Calculated properties

With HSE06, we obtain for ordered Sn0.5Si2Ge1.5C in Cm a near-Fermi-level density of states (DOS, window half-width ≈ 0.4 eV) of 0.114 states/eV per atom.
Calculations on Ni2Mn in I41/amd with PBEsol+SOC yield a near-Fermi-level density of states (DOS, window half-width ≈ 0.4 eV) of 0.988 states/eV per atom, a largest single-site spin moment (m_max) of 3.106 Bohr magnetons and a largest orbital moment magnitude on any atom of 0.027 Bohr magnetons.
Calculations on SrCa3Sc2Ag8Ge6 in Fmm2 with PBEsol yield a near-Fermi-level density of states (DOS, window half-width ≈ 0.4 eV) of 0.442 states/eV per atom and an energy relative to the composition-weighted average of Ca2ScAg4Ge3 and Sr2ScAg4Ge3 in their P-4m2 forms of 1.985 meV per atom.
Calculations on a neutral Ti vacancy in SnTi2WS8 in C2/m (supercell of 36 atoms) with PBEsol yield a near-Fermi-level density of states (DOS, window half-width ≈ 0.4 eV) of 0.379 states/eV per atom.